Simulation summary

At the DFT-r2SCAN level, Ni3P4Sc2 in P-4m2 shows a G of 84.0 GPa, a Young's modulus of 213 GPa, a Poisson ratio (ν) of 0.27, a crystal density of 5.18 g/cm³, an incompressibility K of 153 GPa and an elastic anisotropy index Aᵁ of 0.16.